Computed values

Within DFT-r2SCAN, SiSb (0001) (P-6m2) is found to have an ionisation energy of 5.16 eV. Fe4O5 (1 3 0) (Cmcm) was studied in DFT-r2SCAN, where its ionisation energy equals 3.93 eV. Within r2SCAN+rVV10, the (101) surface of Cu2BeI4 (I-42m) is found to have an ionisation energy of 5.40 eV. Within DFT-r2SCAN, CaLi2SiSe4 (1 0 0) (I-42m) is found to have an ionisation energy of 6.33 eV. The (010) surface of Te2SeO7 (Pmn21) was studied in DFT-r2SCAN, where its ionisation energy equals 8.38 eV. Within r2SCAN+rVV10, half-Heusler RhZrSb (1 1 0) is found to have an ionisation energy of 4.15 eV. B1 NaH (1 0 0) was studied in DFT-r2SCAN, where its ionisation energy equals 4.41 eV. SnAl2O4 (1 0 0) (Ama2) was studied in r2SCAN+rVV10, where its ionisation energy equals 6.76 eV. Within DFT-r2SCAN, ilmenite-type BiNaO3 (0001) is found to have an ionisation energy of 6.05 eV. Within DFT-r2SCAN, the (20-1) surface of Ca3N2 (C2/m) is found to have an ionisation energy of 2.15 eV. Within r2SCAN+rVV10, the (110) surface of BeTe (F-43m) is found to have an ionisation energy of 5.48 eV. Au2GeSeS2 (1 0 0) (Cmc21) was studied in r2SCAN+rVV10, where its ionisation energy equals 5.85 eV. Within r2SCAN+rVV10, the (10-1) surface of Bi2InSe4I (C2/m) is found to have an ionisation energy of 5.90 eV. Within DFT-r2SCAN, AlSrSiN3 (0 1 0) (Cc) is found to have an ionisation energy of 3.23 eV. Within r2SCAN+rVV10, BiTl2SbTe4 (01-18) (R-3m) is found to have an ionisation energy of 4.55 eV. Ba2Cs2O3 (1 0 -2) (P21/c) was studied in DFT-r2SCAN, where its ionisation energy equals 1.94 eV.